Calculated properties

transition-state theory on ωB97M-V//r2SCAN+rVV10 predicts that (cyclopentadienyl)trimethoxohafnium adsorbed on a full inhibitor layer of acetic acid (bound by AcOH + OH* → C2H3O2* + H2O; 3.4 per nm²), less one molecule per cell, on a-SiO₂ slab with 4.1 surface OH per nm² (simulation cell cross-section 1.45 nm²) (remark: not checked against measurements; one patch of a glass that a learned potential made; the slab has a lower form; with estimated vibrations) has a Arrhenius activation energy of molecular desorption (250 °C) of 1.24 eV, a log10 of the rate constant of molecular desorption in s⁻¹ (150 °C) of 7.0, a log10 of the rate constant of molecular desorption in s⁻¹ (250 °C) of 9.9 and a log10 of the rate constant of molecular desorption in s⁻¹ (350 °C) of 11.8.

DD-RSH-CAM + a hydrogenic model with r2SCAN's band mass gives a Si-on-Te substitution (Si_Te) in rhombohedral antimony tritelluride (at the 3a Wyckoff position with 6 Sb nearest neighbours, average distance 3.17 Å) (remark: an unsure finite-size correction; spin-orbit coupling matters here, and is left out; this method missed its lab check) a transition level above valence band (0/-1) of 0.00 eV, a transition level below conduction band (0/-1) of 0.28 eV, a transition level above valence band (-1/-2) of 0.00 eV and a transition level below conduction band (-1/-2) of 0.28 eV.

PBE0-D3(BJ) on r2SCAN+rVV10 geometries predicts that the reaction Si-H + H2O → Si-OH + H2 of one molecule with one Si-H bond in amorphous SiN:H network in which H makes up 20% of the atoms (Si₄₄N₆₂H₂₆ cell) (one site selected for low final-state energy, d(Si–H) = 1.48 Å, attacked Si with 1 H and 3 N neighbors, leaving H with 1 Si) (remark: the glass is a bond-switching model) has a theoretical gap of the cell at Γ (before the molecule comes) of 5.20 eV, a theoretical gap of the cell at Γ (with the molecule beside it, before it reacts) of 5.20 eV, a theoretical gap of the cell at Γ (at the transition state) of 5.20 eV and a theoretical gap of the cell at Γ (in the product) of 5.20 eV.

HSE gives an O vacancy with added N near the interface of amorphous Al2O3 on amorphous InGaZnO4 (5.1 Å into the amorphous Al2O3 from interface 1) (remark: one site in one model; a nearby site is lower; a lower state of another sort isn't counted; a lower structure may be missing; not checked against measurements) a passivation reaction energy (negative if exothermic) exchanging atoms with N2 molecules (Fermi level at mid-gap of amorphous InGaZnO4) of 2.86 eV and a passivation reaction energy (negative if exothermic) from NH3, releasing 3/2 H2 (Fermi level at mid-gap of amorphous InGaZnO4) of 3.97 eV.

r2SCAN+rVV10 gives a free-standing (100) slab of tetragonal (P42/nmc) HfO₂ with 8 cation layers (1 adsorbed HF per face per 37 Å² surface unit cell, indices based on a 3.6 × 3.6 × 5.2 Å unit cell) (remark: not checked against measurements; it may have no barrier to the lower form; sensitive to the arrangement of H; only metastable) a magnitude of the difference between its faces' vacuum levels of 0.01 eV.

PBE0-D3(BJ)//ωB97X-D3(BJ) predicts that the gas-phase dissociative electron attachment e⁻ + AlCl2(NEtMe) → AlCl2⁻ + NEtMe (remark: not checked against measurements) has a thermochemical threshold energy at 0 K of 1.52 eV.

RPBE ΔSCF on r2SCAN+rVV10 geometries gives a C atom (bonded to H, C and S, and to Al of the surface; one of 2 alike) of intact adsorbed thiophene on clean NiAl(110) (adsorbed at a surface density of 1.08 × 10¹⁴ per cm²) (remark: its lab check passed, but had no case like this) a core-level C 1s binding energy (from the Fermi level, calibrated to one measured line) of 283.92 eV.

vdW-DF2 gives PH₃ on the Ru(0001) surface covered by one monolayer of H occupying fcc threefold hollows (coverage 0.99 × 10¹⁴ cm⁻², molecular state) a shortest bond from adsorbate P to surface Ru of 2.38 Å.

harmonic transition-state theory on rev-vdW-DF2 predicts that ZnI₂* dissociation to ZnI* + I* at the (110) surface of molybdenum (remark: this method missed its lab check on barriers; a bond is so stretched that an adsorbate may be little more than its pieces; the barrier may be far too high, as the path may not begin at the reactant's lowest pose; the path may not begin at the reactant's pose; no saddle, as the path falls straight to the products) has a log10 of the forward rate constant in s⁻¹ (200 °C) of 3.8, a log10 of the forward rate constant in s⁻¹ (300 °C) of 5.2, a log10 of the forward rate constant in s⁻¹ (400 °C) of 6.2 and a log10 of the backward rate constant in s⁻¹ (300 °C, per site at unit coverages) of 1.7.

ωB97M-V//r2SCAN+rVV10 predicts that the reaction Zr(OCH3)* + 3 F* → Zr vacancy + ZrF3(OCH3)(g) at a top Zr atom (originally bonded to 6 F) on (1̄11) face of β-ZrF₄ (1.80 nm^2 surface supercell) (remark: not checked against measurements) has a desorption energy of the etch product of 3.01 eV.

ωB97M-V/SMD//B3LYP-D4 predicts that the aqueous cleavage of the Si-O bond of SiF3-OB(OH)2 (a cluster model of borosilicate glass) by HF2⁻ (3 further explicit waters, etchant at 1 mol/L, associative path) (remark: this method missed its lab check; no saddle was found, so a constrained structure stands in for it) has a Gibbs energy of the first transition state relative to the separated reactants (Si-F forms, 25 °C) of 17.9 kJ/mol.

transition-state theory on optB88-vdW//r2SCAN+rVV10 predicts that the reaction Ru(tmm)(CO)3 → Ru(tmm)(CO)2* + CO* (Ru(tmm)(CO)3 = tricarbonyl(trimethylenemethane)ruthenium) at a full inhibitor layer of methanesulfonic acid (bound by MeSO3H → CH3SO3* + ½ H2; 5.4 per nm²) on clean Cu(111) (supercell area 1.48 nm², p_gas = 10 Pa) (remark: not checked against measurements; a higher saddle may lie on the way; a surface atom is drawn up, over an unknown barrier; an unconfirmed saddle; the inhibitors move aside, over an unknown barrier; the product can fall back, so it assumes a further step that takes 1 s; the reference layer relaxed to a lower form; with estimated vibrations) has a log10 of the net rate per site in s⁻¹, ignoring competing reactions (150 °C) of -22.9, a log10 of the net rate per site in s⁻¹, ignoring competing reactions (250 °C) of -21.0 and a log10 of the net rate per site in s⁻¹, ignoring competing reactions (350 °C) of -19.7.

r²SCAN gives an extra Pt atom in amorphous W2N (relaxed from the largest voids, mean over sites) (remark: a learned potential made the glass) a Bader charge of Pt (at rest) of -0.92 e, a Bader volume of Pt (at rest) of 19.8 Å³, a magnetic moment of Pt (at rest) of 0.0 μB and a distance from Pt to its nearest atom (at rest) of 2.46 Å.

r²SCAN gives an In atom (with a share of the trapped electrons; neighbours O at 2.10, 2.15, 2.18 and 2.33 Å; nearest metal In at 3.04 Å; 5.82 Å from the defect) at interstitial H (charge -1; as a hydroxyl; nearest metals Ga at 2.4 Å, In at 2.6 Å, In at 2.7 Å, In at 2.8 Å and In at 3.2 Å) in a-In–Ga–Zn–O with cation ratio In:Ga:Zn = 4:1:1 (remark: a learned potential made the glass; metals trap two of the electrons, and in HSE06 such forms are almost never as stable as charge +1; includes a lasting rearrangement of the glass) a gain of s electrons in the atom's sphere (relative to the same atom without the defect) of 0.07.

HSE06 on r2SCAN geometries predicts that an O atom (bonded to 2 In and 2 Ga; 3.72 Å from the defect) at interstitial H (charge -1; as a hydroxyl; nearest metals Ga at 2.3 Å, In at 2.5 Å, In at 2.7 Å, In at 2.7 Å and In at 2.9 Å) in amorphous InGaO_x (In/Ga = 1/1) (remark: such values missed their lab check; a learned potential made the glass; metals trap two of the electrons, and in HSE06 such forms are almost never as stable as charge +1) has a quadrupole coupling C_Q of ¹⁷O of 2.38 MHz.

r2SCAN on r2SCAN+rVV10 geometries gives a free-standing (101) slab of tetragonal (P42/nmc) ZrO₂ with 8 cation layers (4 adsorbed H₂O per face per 45 Å² surface unit cell, indices based on a 3.6 × 3.6 × 5.2 Å unit cell) (remark: not checked against measurements) an energy relative to the bulk monoclinic (P21/c) phase and free H2O at 0 K of 22.3 meV per cation and an energy of the crystal that it was cut from relative to the bulk monoclinic (P21/c) phase of 79.8 meV per cation.